crystal	symmetry	functional	energy of formation [eV per atom]	experiment
AgF	Pm-3m	r²SCAN+rVV10	-1.17	AgF (Fm-3m): formation enthalpy -204.6 kJ/mol (298 K)
Mg3PdP2	P-4m2	DFT (r2SCAN)	-0.65	-
AlCdAgTe3	C222_1	DFT (r2SCAN)	-0.48	-
Ta3Nb	Pm-3n	DFT (r2SCAN)	0.07	-
Hf2TaPt6	Cmcm	DFT (r2SCAN)	-1.03	-
ZrInY2N2	P6_3/mmc	DFT (PBEsol)	-1.42	-
CuLaSrS3	Pnma	hybrid DFT (HSE06)	-1.92	-
LuNa2S2	P-3m1	vdW-DF-cx	-1.48	-